First-principles data

[r2SCAN] In3Te (11-20) surface in R-3m, 8.2 Å thin film: mean distance to the nearest neighbour = 3.014 Å, distance between the film's outermost nuclei = 6.828 Å, shortest distance between two atoms = 2.951 Å
[PBEsol+DMFT] B2 RhZn (110) surface, 6.3 Å thin film: largest lasting moment of a d shell in the paramagnet = 0.137 μB, largest instantaneous moment of a d shell = 1.089 μB, mass enhancement of the quasiparticles = 1.261